compound; symmetry; system; theory; remark; result
OsAl; Pm-3m, cubic; Ni diffusing by the vacancy mechanism, substituting for Os, as a complex with a vacant Os site; r2SCAN meta-GGA; -; "Bader charge on Ni at the saddle point -0.90 e; transition-state nickel magnetic moment 0 μB; transition-state relaxation volume -0.2 Å3; d_min(Ni-Al) at the TS 2.58 Å; d_min(Ni-Os) at the TS 2.89 Å"
clean (110) surface of molybdenum; -; "Ni atom (in C10H9Ni; bonded to 4 C, and to 4 Mo of the surface) of reacted NiCp2 (split into C10H9Ni (on Mo) and H (on Mo)), areal coverage of 0.89 per square nanometer"; r²SCAN on r²SCAN+rVV10 geometries; other products may be lower; "atoms-in-molecules (AIM) charge on Ni in the ground state -0.02 e; q_Bader(Ni) with the core hole (hole charge included) 0.13 e; adsorbate's uptake of Bader electrons in response to core ionisation (overstates the charge transfer) 0.85"